Calculated properties

AlN(10-10), with one OH on each top Al and one H on each top N, after adsorbing 8.6 HCl per nm², removal of one surface atom as NH3(g), 0.93 nm² cell / r²SCAN+rVV10 (remark: not checked against measurements; a rebuilt layer, which a real surface needn't reach; an upper bound; the starting surface has a lower form) / removal energy at the easiest site found, with any ligands taken from the surface: 1.65 eV